Compound; System; Method; Remark; Result
α-cristobalite SiO2(101) with 4.9 single silanols per nm²; "O atom (in C6H20HfN3O3Zr; bonded to H, Zr and Hf) of the adsorbed product of the step Zr-O-H* + Hf(NMe2)4 → Zr-O-Hf(NMe2)3* + HNMe2 (earlier: ZrCl4 binds at O-H and loses Cl as HCl, then H2O replaces the grafted group's Cl with OH, releasing HCl (three times)), coverage 0.61 per nm²"; PBEsol ΔSCF on r²SCAN+rVV10 geometries; "not checked against measurements; the product may have lower forms"; O 1s core-level shift with respect to O bound to 2 H atoms in gaseous H2O -2.24 eV
PtSe2 on HfSe2 (antiparallel heterobilayer, AbC BaC stacking); site letters run upward, cations lowercase and anions uppercase, layers constrained to equal in-plane lattice constants; LDA; not checked against measurements; "relative energy ΔE (reference: AbC AcB stacking) 23.99 meV per unit cell; van der Waals gap (distance between facing atomic planes) 2.929 Å; potential step (top vacuum minus bottom vacuum) -231.6 mV; frequency of the shearing vibration between rigid layers 11.7 cm^-1; out-of-plane rigid-layer mode frequency 26.3 cm^-1"
rutile TiO2 with 2 Al for Ti and 1 O vacancy in 16 formula units; lowest arrangement found, (100) film at +1% biaxial strain, space group P1; r²SCAN+rVV10; "not checked against measurements; the rutile cell can't hold a distortion that may lower it"; "average length of the bonds to aluminum 1.908 Å; shortest Al–ligand distance 1.875 Å; ECoN(Al) 6; greatest distance of any Al atom from its ideal site 0.07 Å; average length of the bonds to titanium 1.940 Å; shortest Ti–ligand distance 1.756 Å"
gaseous IrOCl2⁻; triplet, anion of: dichlorooxoiridium; ωB97X-D3(BJ); -; zero-point vibrational energy 0.121 eV
cubic diindium trioxide; Y_In center, charge +1, spin 1/2, on the In site with 6 O at a mean 2.19 Å, about C2 symmetry, nucleus: In with 6 O at 2.16 to 2.24 Å, 2.24 Å from the atom with the most spin, mean of 2 alike; HSE06; -; "e²Qq/h of ¹¹⁵In 154 MHz; η_Q 0.23; spin density integrated over the atom's Voronoi cell -0.004 electrons; s-orbital spin population in the atom's PAW sphere -0.002 electrons; local p-channel spin population (PAW-sphere projection) -0.003 electrons"
gaseous MoCl3(NEtMe); name: trichloro(ethylmethylamido)molybdenum; ωB97M-V//ωB97X-D3(BJ); -; ground-state multiplicity 3
CH3CH2OH* + O* → CH3CH2O* + OH* on Mo(110); -; rev-vdW-DF2; -; "breaking O-H bond distance at the TS 1.23 Å; forming H-O bond distance at the TS 1.19 Å; ν_imag of the transition state (magnitude, slab frozen) 839 cm^-1; net charge on the adsorbate at the saddle point (Bader partitioning) -1.19 e; zero-point energy correction to the forward activation energy -0.12 eV"
oxygen vacancy (V_O) close to the interface between amorphous Al2O3 and amorphous InGaZnO4; 1.5 Å into the amorphous InGaZnO4 from interface 1, total charge +2, reaction: H in the O vacancy + H on a nearby anion → the vacancy + H2; r²SCAN + transition-state theory with a kT/h prefactor; "one path at one site in one model; not checked against measurements"; "order of magnitude, log10(k/s⁻¹), of the forward rate with zero-point vibrational energy correction at 125 °C -2.7; order of magnitude, log10(k/s⁻¹), of the forward rate with zero-point vibrational energy correction at 400 °C 3.9"
electron-attachment-induced SiH3 loss from gas-phase Si2H5 giving SiH2⁻; -; B2GP-PLYP-D3(BJ)//ωB97X-D3(BJ); not checked against measurements; 0 K thermochemical limit for the reaction 1.44 eV
perovskite-type SrTiO3 in which calcium replaces 4 of the strontium atoms in 8 formula units; one quasi-random cell, stress-free, space group Pmm2; r²SCAN+rVV10; not checked against measurements; "average length of the bonds to strontium 2.678 Å; shortest Sr–ligand distance 2.455 Å; ECoN(Sr) 10.3; greatest distance of any Sr atom from its ideal site 0.17 Å; average length of the bonds to calcium 2.508 Å; shortest Ca–ligand distance 2.375 Å"
near-interface Si dangling bond backed by three Si, HfO2 on Si(001); 0.6 Å into the Si from interface 1, the upper (001) face of Si against HfO2, Fermi level at the VBM of Si, against H2 molecules; r²SCAN; "one site in one model; a nearby site is lower; a lower state of another sort isn't counted; not checked against measurements"; E_form(q = +1) with respect to the H-passivated site 1.16 eV
4H-carborundum; V_C–As_Si center, 4H polytype, charge +2, spin 1/2, on the hexagonal site of C and the hexagonal site of Si, about C3v symmetry, nucleus: Si with 3 C at 1.84 to 1.85 Å, 3.18 Å from the atom with the most spin, mean of 3 alike; HSE06; the isotropic part lacks core polarization; "²⁹Si principal hyperfine coupling constant (smallest in magnitude) -33.8 MHz; ²⁹Si hyperfine parameter A_2 (principal values ordered by magnitude) -35.3 MHz; largest-magnitude principal value of the ²⁹Si hyperfine tensor -71.1 MHz"